First-principles data

rhombohedral CsScHf$_3$N$_5$ (R3m, #160)
functional: r²SCAN+rVV10
incompressibility: 169 GPa

cubic Ni$_4$Cu$_4$Bi$_3$Sb (Fm-3m, #225)
functional: DFT-r2SCAN
G-modulus: 38 GPa
modulus of elasticity: 101 GPa